DFT results

formula & system & functional & remark & result \\
\hline
LaF3(0001) surface & ligand transfer F* + SiCl(CH3)3 → Cl* + SiF(CH3)3, which hands Cl to a top La atom (originally bonded to 9 F), 1.33 nm^2 surface supercell & RPBE//r2SCAN+rVV10 & not checked against measurements & adsorption energy before reaction (negative if bound) 0.33 eV; reaction energy (from the separated reactants to the separated products) -0.29 eV; reaction energy (from the separated reactants to the adsorbed products, before desorption) 1.02 eV \\
hydrogenated amorphous silicon carbonitride (SiCN:H) with 39% H (modelled as Si36N22C28H54) & reaction Si-H + H2 → Si-H + H2 of one molecule with one Si-H bond, at one 1.5 Å bond picked as typical, with the attacked Si bonded to 1 H, 1 N and 2 C, and the leaving H to 1 Si & rev-vdW-DF2 on r2SCAN+rVV10 geometries & barely checked against measurements; the glass is a bond-switching model; other bonds change too; probably about 0.2 eV too low, to judge by coupled cluster on molecules & transition-state energy (relative to the free gas and the empty glass) 2.51 eV; activation barrier (from the molecule's lowest state beside the bond) 2.61 eV \\
clean (110)-oriented NiAl surface & surface Al atom (bonded to 6 Ni and 4 Al, and to F of the adsorbate; 0.1 Å above the adsorbate-free surface's top heavy atom; one of 2 alike) beside reacted XeF2 (split into Xe (with no bond to the surface) and 2 × F (on Al)), at a coverage of 1.08/nm² & r2SCAN ΔSCF on r2SCAN+rVV10 geometries & its lab check passed, but had no case like this; its calibration, in a metal, may not carry over; other products may be lower & core-level Al 2p3/2 binding energy (from the Fermi level, calibrated to one measured line) 72.94 eV \\
wurtzite Al0.67Sc0.33N with Zn on 4.17% of the cation sites and Ti on 4.17% of the cation sites & stress-free, one quasi-random Al28Sc16Ti2Zn2N48 cell, single domain & HSE06 & not checked against measurements & elastic constant C11 304 GPa; elastic constant C12 149 GPa; elastic constant C13 134 GPa; elastic constant C33 193 GPa; elastic constant C44 100 GPa \\
the aqueous cleavage of the Si-O bond of Si-OH at a corner of the cage Si4O6, whose other corners bear H (a cluster model of SiO2) by H3PO4 & 3 further explicit waters, etchant at 1 mol/L, associative path & LC-ωPBE-D3(BJ)/SMD//B3LYP-D4 & this method missed its lab check; the change with temperature is unreliable & log10 of the Eyring rate per bond in s⁻¹ (80 °C, 1 mol/L of etchant) 3.2; log10 of the Eyring rate per bond in s⁻¹ (160 °C, 1 mol/L of etchant) 3.0 \\
reaction BC* → B* + C* on Si-terminated IrSi(011) (axes b < a < c) & - & harmonic transition-state theory on optB88-vdW//rev-vdW-DF2 & the same calculation in rev-vdW-DF2 missed its lab check on barriers; the surface itself rearranges & log10 of the forward rate constant in s⁻¹ (200 °C) -5.4; log10 of the forward rate constant in s⁻¹ (300 °C) -2.2; log10 of the forward rate constant in s⁻¹ (400 °C) 0.1 \\
the aqueous oxidation of the Si-Si bond of Si(SiH3)2(OH)-SiH3 (a cluster model of silicon) by ClO⁻ & 3 further explicit waters, etchant at 1 mol/L, multistep oxidation & PBE0-D3(BJ)/SMD//B3LYP-D4 & this method missed its lab check; the change with temperature is unreliable & log10 of the Eyring rate per bond in s⁻¹ (80 °C, 1 mol/L of etchant) 5.1 \\
MAX-phase Ti2AlN & (11-20) single crystal, in-plane transport perpendicular to [1-100], fully diffuse surface scattering (p = 0) & r2SCAN + a Boltzmann size-effect model & not checked against measurements; its bulk resistivity comes from a calculation that missed its lab check & thin-film resistivity at 295 K (5 nm thick) 33.5 μΩ cm; thin-film resistivity at 295 K (10 nm thick) 29.0 μΩ cm; thin-film resistivity at 295 K (20 nm thick) 26.5 μΩ cm \\
Si-O hydrolysis of Si(NHSiH3)(OSiH3)(OH)-OSiH3 (SiON cluster model) by H2O(l) & 3 additional explicit water molecules, pure water, associative mechanism & r2SCAN-D4/SMD//B3LYP-D4 & this method missed its lab check; the change with temperature is unreliable & log10 of the Eyring rate per bond in s⁻¹ (80 °C, in pure water) 1.2; log10 of the Eyring rate per bond in s⁻¹ (160 °C, in pure water) 1.4 \\
clean Ru(0001) surface & reaction Hf(NMe2)4 → Hf(NMe2)3* + NMe2* (Hf(NMe2)4 = tetrakis(dimethylamido)hafnium) at a full inhibitor layer of methanesulfonic acid (bound by MeSO3H → CH3SO3* + ½ H2; 5.7 per nm²), simulation cell cross-section 1.57 nm² & optB88-vdW//r2SCAN+rVV10 & not checked against measurements; a structure isn't fully relaxed; an inhibitor lifts off the surface, over an unknown barrier; from a constrained structure, not a true saddle; includes a rearrangement of the surface; the inhibitors move aside, over an unknown barrier & transition-state energy (relative to the separated reactants) 3.02 eV; activation barrier (from the adsorbed state) 3.88 eV; shift of the transition-state energy by the inhibitor (inhibited less uninhibited surface, each at its best site) 5.58 eV \\
CuAu-I GaAlAs2 & Ge_{Ga} defect, alloy with an ordered atomic arrangement & DD-RSH-CAM & not converged with the cell's size; a lower state may be missing; a charge may not be stable; this method missed its lab check on levels & emission width at 300 K (hole capture at charge 0) 0.26 eV \\
the product complex of the gas-phase ligand exchange Ga(C2H5)3 + BH3 → GaH(C2H5)2 + BH2CH2CH3 & singlet & ωB97X-D3(BJ) & - & Ga-C distance (bond that the reaction breaks) 3.31 Å; Ga-C Mayer bond order (bond that the reaction breaks) 0.00; B-H distance (bond that the reaction breaks) 1.30 Å; B-H Mayer bond order (bond that the reaction breaks) 0.53; Ga-H distance (bond that the reaction forms) 1.78 Å; Ga-H Mayer bond order (bond that the reaction forms) 0.41 \\